{"formula": "GaGeSb", "sg": "P-3m1", "case": "neutral Ge vacancy, 24-atom cell", "xc": "PBEsol", "density of states within about 0.4 eV of the Fermi energy [states/eV per atom]": 0.290}
{"formula": "AlB2-type magnesium diboride", "sg": "P6/mmm", "xc": "LDA", "density of states within about 0.4 eV of the Fermi energy [states/eV per atom]": 0.217}
{"formula": "Pt2Pd2SiGe", "sg": "P4mm", "xc": "PBEsol", "density of states within about 0.4 eV of the Fermi energy [states/eV per atom]": 0.205}
{"formula": "Sc5SiS5", "sg": "C2/m", "case": "neutral S-on-Si antisite, 44-atom cell", "xc": "PBEsol", "density of states within about 0.4 eV of the Fermi energy [states/eV per atom]": 0.264}
{"formula": "PdNi2AuIn6", "sg": "Pm", "xc": "r2SCAN", "density of states within about 0.4 eV of the Fermi energy [states/eV per atom]": 0.258}
{"formula": "CrB-type YSi", "sg": "Cmcm", "case": "Ca substituting for Y, 1 in 16", "xc": "r2SCAN", "density of states within about 0.4 eV of the Fermi energy [states/eV per atom]": 0.493}
{"formula": "CoBiS2", "sg": "C2/m", "xc": "HSE06", "density of states within about 0.4 eV of the Fermi energy [states/eV per atom]": 0.128}
{"formula": "Ti4P3", "sg": "I-43d", "case": "arsenic-on-phosphorus substitution, 1/12 substitution", "xc": "LDA", "density of states within about 0.4 eV of the Fermi energy [states/eV per atom]": 0.720}
{"formula": "TiWRu3Co3", "sg": "P4mm", "case": "molybdenum-on-titanium substitution, 1/4 substitution", "xc": "r2SCAN", "density of states within about 0.4 eV of the Fermi energy [states/eV per atom]": 0.980}
{"formula": "Mg2Y3Al", "sg": "P-3m1", "case": "Au substituting for Mg, 1 in 12", "xc": "HSE06", "density of states within about 0.4 eV of the Fermi energy [states/eV per atom]": 0.635}
{"formula": "ScIn2Hf4N7", "sg": "C2/m", "case": "lead-on-indium substitution, 1/4 substitution", "xc": "r2SCAN", "density of states within about 0.4 eV of the Fermi energy [states/eV per atom]": 0.175}
{"formula": "Ta2Si", "sg": "I4/mcm", "case": "Hf substituting for Ta, 1 in 16", "xc": "MS-PBEl", "density of states within about 0.4 eV of the Fermi energy [states/eV per atom]": 0.568}
{"formula": "V3Ni5", "sg": "Pbam", "case": "iron-on-vanadium substitution (next to 8 Ni and 4 V), 1/12 substitution", "xc": "r2SCAN+rVV10", "remark": "doubtful: the average over energy may be far from the value at the Fermi level itself, and can even change the other way", "density of states within about 0.4 eV of the Fermi energy [states/eV per atom]": 0.933}
{"formula": "yttrium hexaboride", "sg": "Pm-3m", "case": "barium-on-yttrium substitution, 1/4 substitution", "xc": "r2SCAN+rVV10", "density of states within about 0.4 eV of the Fermi energy [states/eV per atom]": 0.111}
{"formula": "TaSn2", "sg": "I4/mcm", "case": "aluminum-on-tin substitution, 1/16 substitution", "xc": "r2SCAN+SOC", "density of states within about 0.4 eV of the Fermi energy [states/eV per atom]": 0.452}
{"formula": "TiIrSi", "sg": "P31m", "case": "Mn substituting for Ti, 1 in 9", "xc": "HSE06", "density of states within about 0.4 eV of the Fermi energy [states/eV per atom]": 0.341, "electron spin polarization in an energy window around EF [%]": -4.43, "net magnetic moment of the simulation cell (spin only) [μB]": 2.843, "largest local magnetic moment (spin contribution) [μB]": 4.170}